DFT results

Formula, Space group, Case, Theory, Result
zinc-blende CdTe, No. 216, "+3% biaxial strain parallel to (111), zero out-of-plane strain", PBEsol, "energy relative to the unstrained cell 16.58 meV/atom; mean in-plane stress, positive in tension 2.561 GPa"
alpha-WO3, No. 129, "-3% biaxial strain parallel to (001), zero out-of-plane strain", SevenNet-0 (machine-learned potential), "energy relative to the unstrained cell 47.51 meV/atom; mean in-plane stress, positive in tension -18.40 GPa"
luzonite-type In0.75Ga0.25As, No. 215, [110] axis strained uniaxially by -3%, LDA, "energy relative to the unstrained cell 5.860 meV/atom; uniaxial stress, positive in tension -2.515 GPa"
Sn5SiGe6, No. 157, shear strain of +4.5% between the [1-100] and [11-20] directions, r²SCAN+SOC, energy relative to the unstrained cell 6.917 meV/atom; shear stress 1.819 GPa
ordered Ge0.125Si0.875, No. 12, under biaxial strain of +1.5% in the (010) plane, PBEsol, "energy relative to the unstrained cell 5.616 meV/atom; mean in-plane stress, positive in tension 2.904 GPa"
ZrTi3Si3Ge, Pm, -0.75% biaxial strain in the (001) plane, PET-OMat-S (machine-learned potential), "energy relative to the unstrained cell 1.410 meV/atom; mean in-plane stress, positive in tension -1.885 GPa"
SnGe4STe4, R3m, +1% uniaxial strain along [11-20], rev-vdW-DF2, "energy relative to the unstrained cell 0.510 meV/atom; uniaxial stress, positive in tension 0.630 GPa"
ordered Hf1.5Zr1.5O, No. 5, under biaxial strain of -1% in the (001) plane, SevenNet-l3i5 (machine-learned potential), "energy relative to the unstrained cell 2.075 meV/atom; mean in-plane stress, positive in tension -1.872 GPa"